{"formula": "InPtSr(100) surface", "sg": "Pnma, #62", "case": "Sr termination above In", "xc": "r²SCAN", "WF [eV]": 2.5}
{"formula": "Ni8Ge", "sg": "I4/mmm", "case": "(100) surface, ending in half a plane of Ni2Ge over 3 Ni", "xc": "r²SCAN", "WF [eV]": 4.6}
{"formula": "Sr4As2Te(111) surface", "sg": "Fd-3m, #227", "case": "a half layer of As termination above Te", "xc": "r2SCAN+rVV10", "WF [eV]": 3.7}
{"formula": "Sc5Ge2Te2(100) surface", "sg": "Cmce, #64", "case": "Te termination above 2 Sc", "xc": "r²SCAN", "WF [eV]": 3.8}